Crystal & Symmetry & Method & Result \\
\hline
orthorhombic Sr$_{3}$Pd & Cmcm & r2SCAN+rVV10 & shear modulus 10.6 GPa; Young's modulus of elasticity 27.0 GPa; Poisson ratio 0.27; D$_{calc}$ 3.96 g cm⁻³; bulk modulus 19.0 GPa; universal anisotropy factor A$_{U}$ 0.50 \\
Ce3Pb5Sn2 & Cmmm & r²SCAN & volume per atom 29.4 Å³/atom \\